Simulation summary

formula  space group  case  theory  remark  result
hexagonal Hf₂ZrCr₃N₆  P-62m, no. 189  cell parameters taken from Hf₂ZrMo₃N₆  DFT (LDA)  doubtful: the average over energy may be far from the value at the Fermi level itself, and can even change the other way  electronic density of states near the Fermi level (within about 0.4 eV) 0.686 states/eV per atom
tetragonal AlCrRh₄Ga₂  P4/mmm, no. 123  -  r2SCAN+rVV10  -  electronic density of states near the Fermi level (within about 0.4 eV) 0.452 states/eV per atom; largest on-site spin moment 3.090 Bohr magnetons
Ag2AuCu5  Cmmm  -  GAM  -  electronic density of states near the Fermi level (within about 0.4 eV) 0.266 states/eV per atom
monoclinic RuWO₅  C2/c, no. 15  -  DFT (LDA)  -  electronic density of states near the Fermi level (within about 0.4 eV) 0.638 states/eV per atom; largest on-site spin moment 0.000 Bohr magnetons
RuIn2  I4/mcm  on the lattice of RuSn2  vdW-DF-cx  -  electronic density of states near the Fermi level (within about 0.4 eV) 0.724 states/eV per atom
orthorhombic YLu₂Sc₃Pd₆  Immm, no. 71  uniaxial strain ∥ [001]: +1%, transverse dimensions constant  HISS  -  electronic density of states near the Fermi level (within about 0.4 eV) 0.479 states/eV per atom
orthorhombic NiCo₃Si₈  Cmmm, no. 65  -  TPSS  -  electronic density of states near the Fermi level (within about 0.4 eV) 0.280 states/eV per atom
Sc5HfN5  C2/m  at 9 GPa  DFT-r2SCAN  -  electronic density of states near the Fermi level (within about 0.4 eV) 0.265 states/eV per atom
In5Ga2SbN8  P3m1  -  DFT-r2SCAN  -  electronic density of states near the Fermi level (within about 0.4 eV) 0.111 states/eV per atom
Ni2CuAuSe8  C2/m  -  OFR2  -  electronic density of states near the Fermi level (within about 0.4 eV) 0.486 states/eV per atom
monoclinic AgNCO  Pm, no. 6  Pm ordering, 0% unlike pairs  rVV10  -  electronic density of states near the Fermi level (within about 0.4 eV) 0.162 states/eV per atom; total-energy difference E − E(ordered P21/m) 240.6 meV atom⁻¹
cementite-type Cr₃C  -  -  MS-PBEl  -  electronic density of states near the Fermi level (within about 0.4 eV) 0.759 states/eV per atom
hexagonal W₃GaC₂  P6₃/mmc, no. 194  at a pressure of 8 GPa  MS2  -  electronic density of states near the Fermi level (within about 0.4 eV) 0.593 states/eV per atom
monoclinic LuCrO₄  C2/c, no. 15  cell parameters taken from LuMoO₄  DFT-r2SCAN  -  electronic density of states near the Fermi level (within about 0.4 eV) 0.230 states/eV per atom; spin polarization ratio near the Fermi energy 99.97 %; largest on-site spin moment 1.032 Bohr magnetons
NiGaSe2  Fdd2  -  DFT-PBEsol  -  electronic density of states near the Fermi level (within about 0.4 eV) 0.667 states/eV per atom
zinc-blende titanium nitride  -  -  SCAN+rVV10  -  electronic density of states near the Fermi level (within about 0.4 eV) 0.394 states/eV per atom; E − E(WC-type) -10.50 meV atom⁻¹
orthorhombic CaScAl₄  Pmma, no. 51  -  DFT-PBEsol  -  electronic density of states near the Fermi level (within about 0.4 eV) 0.526 states/eV per atom
orthorhombic Pt₆GeSi₂  Cmmm, no. 65  -  SCAN  -  electronic density of states near the Fermi level (within about 0.4 eV) 0.260 states/eV per atom
trigonal IrNi₃Ge₂  P3m1, no. 156  -  optPBE-vdW  -  electronic density of states near the Fermi level (within about 0.4 eV) 0.601 states/eV per atom
orthorhombic In₃Ga₃NSb₅  Pmm2, no. 25  -  TPSS  -  electronic density of states near the Fermi level (within about 0.4 eV) 0.450 states/eV per atom
tetragonal LaPdSb₂  P4/nmm, no. 129  cell parameters taken from UPdSb₂  PBEsol+D3(BJ)  -  electronic density of states near the Fermi level (within about 0.4 eV) 0.591 states/eV per atom
monoclinic Ti₂Nb₄Ni₉  C2/m, no. 12  -  r2SCAN+rVV10  -  electronic density of states near the Fermi level (within about 0.4 eV) 0.910 states/eV per atom
rhombohedral SrPd₄O₈  R-3m, no. 166  cell parameters taken from SrNi₄O₈  SCAN+rVV10  doubtful: the cells may be in different spin or electronic states, so their differences needn't come from the stated change  electronic density of states near the Fermi level (within about 0.4 eV) 0.682 states/eV per atom
monoclinic TaMo₆Cr  C2/m, no. 12  ordered, space group Cmmm  r2SCAN+rVV10  -  electronic density of states near the Fermi level (within about 0.4 eV) 0.545 states/eV per atom